DFT results

r2SCAN+U fit to orders run on Ni5HfO4(BO3)2 (Pnma, No. 62), transition: Néel finished: MFA antiferromagnetic transition temperature T_N by energy-mapping analysis = 140 K, Weiss temperature θ from a fit to spin-configuration energies = -26 K, magnon bandwidth from energy mapping = 44 meV, magnon speed from a fit to the energies of magnetic configurations = 3.9 km s⁻¹